{"compound": "MoSi2 (moly disilicide)", "space_group": "I4/mmm", "system": "fluorine interstitial, other low-energy F position, 1 Si + 2 Mo coordination, distance to nearest ideal Si site 1.07 Å", "method": "r2SCAN", "remark": "not checked against measurements", "relative energy (above r2SCAN's most stable site, which has F next to 1 Si and 1 Mo; without zero-point energy) [eV]": 0.13}